DFT results

We ran DFT-HSE06 on the (100) surface of HfVO4 (C2/m) (18.1-Å-thick slab) and found that its electron affinity is 3.5 eV.

We ran DFT-r2SCAN on a chlorine-for-oxygen substitution in Sr2Ti2AsSbOF2 (I4mm) (sublattice concentration 1/4) and found that its ΔE_sub is 4.3 eV.